Simulation summary

[PBEsol] titanium disilicide (Fddd), one excess P atom, on the Si sublattice, displacing the host Si, axes ordered a < b < c (remark: not checked against measurements; a lower pair with a displaced host atom isn't counted; a host atom left its site as it relaxed; probably only metastable against splitting into two defects): ΔE_f relative to the most stable P site (Ti-rich limit set by E_f = 0 for a native defect) = 3.51 eV, ΔE_f relative to the most stable P site (Si-rich limit set by E_f = 0 for a native defect) = 1.75 eV, ΔE_f relative to the most stable P site (midpoint chemical potentials) = 2.63 eV